DFT results

Q: What does r2SCAN+rVV10 give for Hf-Si-Al-O-N glass (cation ratio Hf:Si:Al = 74:19:7, N/(N+O) = 0.48) (remark: a learned potential made the glass)?
A: The phonon heat capacity Cv(500 K) in the harmonic approximation is 0.342 J/(g K) and the phonon heat capacity Cv(600 K) in the harmonic approximation is 0.356 J/(g K).

Task: estimate the r2SCAN+rVV10 result for Hf-Zr-Al-O-N glass (cation ratio Hf:Zr:Al = 56:32:12, N/(N+O) = 0.11) (remark: a learned potential made the glass).
Answer: phonon heat capacity Cv(100 K) in the harmonic approximation 0.131 J/(g K), phonon heat capacity Cv(150 K) in the harmonic approximation 0.200 J/(g K), phonon heat capacity Cv(200 K) in the harmonic approximation 0.255 J/(g K), phonon heat capacity Cv(250 K) in the harmonic approximation 0.296 J/(g K), phonon heat capacity Cv(300 K) in the harmonic approximation 0.327 J/(g K) and phonon heat capacity Cv(400 K) in the harmonic approximation 0.366 J/(g K)

Q: What does r2SCAN+rVV10 give for Si5NH4 glass (density 1.798 g/cm³) (remark: a learned potential made the glass; the alloy has partly unmixed)?
A: The phonon heat capacity Cv(100 K) in the harmonic approximation is 0.344 J/(g K), the phonon heat capacity Cv(150 K) in the harmonic approximation is 0.528 J/(g K), the phonon heat capacity Cv(200 K) in the harmonic approximation is 0.685 J/(g K), the phonon heat capacity Cv(250 K) in the harmonic approximation is 0.813 J/(g K), the phonon heat capacity Cv(300 K) in the harmonic approximation is 0.915 J/(g K) and the phonon heat capacity Cv(400 K) in the harmonic approximation is 1.06 J/(g K).

Task: estimate the r2SCAN+rVV10 result for amorphous Al44B31Ca17Si8 oxide (remark: a learned potential made the glass).
Answer: phonon heat capacity Cv(100 K) in the harmonic approximation 0.284 J/(g K), phonon heat capacity Cv(150 K) in the harmonic approximation 0.447 J/(g K), phonon heat capacity Cv(200 K) in the harmonic approximation 0.584 J/(g K), phonon heat capacity Cv(250 K) in the harmonic approximation 0.699 J/(g K), phonon heat capacity Cv(300 K) in the harmonic approximation 0.793 J/(g K) and phonon heat capacity Cv(400 K) in the harmonic approximation 0.932 J/(g K)

Task: estimate the r2SCAN+rVV10 result for amorphous Zr66Al34 oxide (remark: a learned potential made the glass).
Answer: phonon heat capacity Cv(100 K) in the harmonic approximation 0.181 J/(g K), phonon heat capacity Cv(150 K) in the harmonic approximation 0.297 J/(g K), phonon heat capacity Cv(200 K) in the harmonic approximation 0.392 J/(g K), phonon heat capacity Cv(250 K) in the harmonic approximation 0.464 J/(g K), phonon heat capacity Cv(300 K) in the harmonic approximation 0.517 J/(g K) and phonon heat capacity Cv(400 K) in the harmonic approximation 0.587 J/(g K)

Task: estimate the r2SCAN+rVV10 result for SiN glass (atomic ratio Si:N = 48:52, density 2.982 g/cm³) (remark: a learned potential made the glass).
Answer: phonon heat capacity Cv(100 K) in the harmonic approximation 0.165 J/(g K), phonon heat capacity Cv(150 K) in the harmonic approximation 0.320 J/(g K), phonon heat capacity Cv(200 K) in the harmonic approximation 0.465 J/(g K), phonon heat capacity Cv(250 K) in the harmonic approximation 0.590 J/(g K), phonon heat capacity Cv(300 K) in the harmonic approximation 0.695 J/(g K) and phonon heat capacity Cv(400 K) in the harmonic approximation 0.848 J/(g K)

Task: estimate the r2SCAN+rVV10 result for amorphous Si10Te90 (remark: a learned potential made the glass).
Answer: phonon heat capacity Cv(100 K) in the harmonic approximation 0.169 J/(g K), phonon heat capacity Cv(150 K) in the harmonic approximation 0.188 J/(g K), phonon heat capacity Cv(200 K) in the harmonic approximation 0.197 J/(g K), phonon heat capacity Cv(250 K) in the harmonic approximation 0.202 J/(g K), phonon heat capacity Cv(300 K) in the harmonic approximation 0.204 J/(g K) and phonon heat capacity Cv(400 K) in the harmonic approximation 0.208 J/(g K)

Q: What does DFT (r2SCAN) give for W–Zr–Al–Cu glass (53 at.% W, 28 at.% Zr, 14 at.% Al and 5 at.% Cu) (remark: a learned potential made the glass)?
A: The phonon heat capacity Cv(100 K) in the harmonic approximation is 0.127 J/(g K), the phonon heat capacity Cv(150 K) in the harmonic approximation is 0.156 J/(g K), the phonon heat capacity Cv(200 K) in the harmonic approximation is 0.169 J/(g K), the phonon heat capacity Cv(250 K) in the harmonic approximation is 0.177 J/(g K), the phonon heat capacity Cv(300 K) in the harmonic approximation is 0.181 J/(g K) and the phonon heat capacity Cv(400 K) in the harmonic approximation is 0.186 J/(g K).

Q: What does r2SCAN+rVV10 give for Ge–As–Se glass (22 at.% Ge, 44 at.% As and 34 at.% Se) (remark: a learned potential made the glass)?
A: The phonon heat capacity Cv(100 K) in the harmonic approximation is 0.219 J/(g K), the phonon heat capacity Cv(150 K) in the harmonic approximation is 0.267 J/(g K), the phonon heat capacity Cv(200 K) in the harmonic approximation is 0.291 J/(g K), the phonon heat capacity Cv(250 K) in the harmonic approximation is 0.303 J/(g K), the phonon heat capacity Cv(300 K) in the harmonic approximation is 0.311 J/(g K) and the phonon heat capacity Cv(400 K) in the harmonic approximation is 0.319 J/(g K).

Task: estimate the r2SCAN+rVV10 result for indium zinc oxide glass (In0.59Zn0.41O1.295) (remark: a learned potential made the glass).
Answer: phonon heat capacity Cv(100 K) in the harmonic approximation 0.188 J/(g K), phonon heat capacity Cv(150 K) in the harmonic approximation 0.268 J/(g K), phonon heat capacity Cv(200 K) in the harmonic approximation 0.327 J/(g K), phonon heat capacity Cv(250 K) in the harmonic approximation 0.370 J/(g K), phonon heat capacity Cv(300 K) in the harmonic approximation 0.399 J/(g K) and phonon heat capacity Cv(400 K) in the harmonic approximation 0.436 J/(g K)

Task: estimate the r2SCAN+rVV10 result for Si:H glass (28 at.% H, density 2.260 g/cm³) (remark: a learned potential made the glass).
Answer: phonon heat capacity Cv(500 K) in the harmonic approximation 0.986 J/(g K) and phonon heat capacity Cv(600 K) in the harmonic approximation 1.03 J/(g K)

Task: estimate the DFT (r2SCAN) result for Co–B–P glass (66 at.% Co, 20 at.% B and 14 at.% P) (remark: a learned potential made the glass).
Answer: phonon heat capacity Cv(100 K) in the harmonic approximation 0.220 J/(g K), phonon heat capacity Cv(150 K) in the harmonic approximation 0.324 J/(g K), phonon heat capacity Cv(200 K) in the harmonic approximation 0.390 J/(g K), phonon heat capacity Cv(250 K) in the harmonic approximation 0.433 J/(g K), phonon heat capacity Cv(300 K) in the harmonic approximation 0.462 J/(g K) and phonon heat capacity Cv(400 K) in the harmonic approximation 0.495 J/(g K)

Q: What does r2SCAN+rVV10 give for amorphous In95Zn5 oxide (remark: a learned potential made the glass)?
A: The phonon heat capacity Cv(500 K) in the harmonic approximation is 0.416 J/(g K) and the phonon heat capacity Cv(600 K) in the harmonic approximation is 0.427 J/(g K).

Task: estimate the r2SCAN+rVV10 result for amorphous Si69P21Sr10 oxide (remark: a learned potential made the glass; the cells have voids).
Answer: phonon heat capacity Cv(100 K) in the harmonic approximation 0.262 J/(g K), phonon heat capacity Cv(150 K) in the harmonic approximation 0.397 J/(g K), phonon heat capacity Cv(200 K) in the harmonic approximation 0.509 J/(g K), phonon heat capacity Cv(250 K) in the harmonic approximation 0.602 J/(g K), phonon heat capacity Cv(300 K) in the harmonic approximation 0.681 J/(g K) and phonon heat capacity Cv(400 K) in the harmonic approximation 0.802 J/(g K)

Task: estimate the r2SCAN+rVV10 result for TiNbOx glass (Ti:Nb = 88:12) (remark: a learned potential made the glass).
Answer: phonon heat capacity Cv(100 K) in the harmonic approximation 0.236 J/(g K), phonon heat capacity Cv(150 K) in the harmonic approximation 0.379 J/(g K), phonon heat capacity Cv(200 K) in the harmonic approximation 0.494 J/(g K), phonon heat capacity Cv(250 K) in the harmonic approximation 0.581 J/(g K), phonon heat capacity Cv(300 K) in the harmonic approximation 0.645 J/(g K) and phonon heat capacity Cv(400 K) in the harmonic approximation 0.728 J/(g K)

Task: estimate the r2SCAN+rVV10 result for InGeSiZnOx glass (In:Ge:Si:Zn = 51:22:14:13) (remark: a learned potential made the glass).
Answer: phonon heat capacity Cv(100 K) in the harmonic approximation 0.189 J/(g K), phonon heat capacity Cv(150 K) in the harmonic approximation 0.273 J/(g K), phonon heat capacity Cv(200 K) in the harmonic approximation 0.339 J/(g K), phonon heat capacity Cv(250 K) in the harmonic approximation 0.389 J/(g K), phonon heat capacity Cv(300 K) in the harmonic approximation 0.427 J/(g K) and phonon heat capacity Cv(400 K) in the harmonic approximation 0.477 J/(g K)

Task: estimate the r2SCAN+rVV10 result for InGaO glass (atomic ratio In:Ga:O = 20:20:60) (remark: a learned potential made the glass).
Answer: phonon heat capacity Cv(500 K) in the harmonic approximation 0.481 J/(g K) and phonon heat capacity Cv(600 K) in the harmonic approximation 0.497 J/(g K)

Task: estimate the r2SCAN+rVV10 result for AlTiZrHfOx glass (Al:Ti:Zr:Hf = 29:27:25:19) (remark: a learned potential made the glass).
Answer: phonon heat capacity Cv(500 K) in the harmonic approximation 0.578 J/(g K) and phonon heat capacity Cv(600 K) in the harmonic approximation 0.601 J/(g K)

Q: What does r2SCAN+rVV10 give for As–Te–Se glass (31 at.% As, 50 at.% Te and 19 at.% Se) (remark: a learned potential made the glass)?
A: The phonon heat capacity Cv(100 K) in the harmonic approximation is 0.190 J/(g K), the phonon heat capacity Cv(150 K) in the harmonic approximation is 0.216 J/(g K), the phonon heat capacity Cv(200 K) in the harmonic approximation is 0.227 J/(g K), the phonon heat capacity Cv(250 K) in the harmonic approximation is 0.233 J/(g K), the phonon heat capacity Cv(300 K) in the harmonic approximation is 0.236 J/(g K) and the phonon heat capacity Cv(400 K) in the harmonic approximation is 0.240 J/(g K).

Task: estimate the r2SCAN+rVV10 result for TiLaAlNbOx glass (Ti:La:Al:Nb = 47:20:18:15) (remark: a learned potential made the glass).
Answer: phonon heat capacity Cv(500 K) in the harmonic approximation 0.637 J/(g K) and phonon heat capacity Cv(600 K) in the harmonic approximation 0.661 J/(g K)

Q: What does r2SCAN+rVV10 give for amorphous Si71Ge15Al14 oxide (remark: a learned potential made the glass)?
A: The phonon heat capacity Cv(100 K) in the harmonic approximation is 0.252 J/(g K), the phonon heat capacity Cv(150 K) in the harmonic approximation is 0.391 J/(g K), the phonon heat capacity Cv(200 K) in the harmonic approximation is 0.506 J/(g K), the phonon heat capacity Cv(250 K) in the harmonic approximation is 0.603 J/(g K), the phonon heat capacity Cv(300 K) in the harmonic approximation is 0.683 J/(g K) and the phonon heat capacity Cv(400 K) in the harmonic approximation is 0.805 J/(g K).

Task: estimate the DFT (r2SCAN) result for Mo–Ti–N glass (47 at.% Mo, 20 at.% Ti and 33 at.% N) (remark: a learned potential made the glass).
Answer: phonon heat capacity Cv(500 K) in the harmonic approximation 0.389 J/(g K) and phonon heat capacity Cv(600 K) in the harmonic approximation 0.398 J/(g K)

Q: What does r2SCAN+rVV10 give for As–Te–Se glass (29 at.% As, 33 at.% Te and 38 at.% Se) (remark: a learned potential made the glass)?
A: The phonon heat capacity Cv(500 K) in the harmonic approximation is 0.262 J/(g K) and the phonon heat capacity Cv(600 K) in the harmonic approximation is 0.263 J/(g K).

Q: What does r2SCAN+rVV10 give for Ge–Sb–Te–Se glass (34 at.% Ge, 13 at.% Sb, 23 at.% Te and 30 at.% Se) (remark: a learned potential made the glass)?
A: The phonon heat capacity Cv(100 K) in the harmonic approximation is 0.201 J/(g K), the phonon heat capacity Cv(150 K) in the harmonic approximation is 0.231 J/(g K), the phonon heat capacity Cv(200 K) in the harmonic approximation is 0.245 J/(g K), the phonon heat capacity Cv(250 K) in the harmonic approximation is 0.252 J/(g K), the phonon heat capacity Cv(300 K) in the harmonic approximation is 0.257 J/(g K) and the phonon heat capacity Cv(400 K) in the harmonic approximation is 0.261 J/(g K).